Formula; Symmetry; Functional; Result
Ca2ZrO4; C2/m; a fit to the RPA's screening (on r2SCAN's bands); inverse screening length 1.35 Å⁻¹
D011 nickel trialuminide; -; DFT-r2SCAN; magnetic moment per atom 0.00 μ_B/atom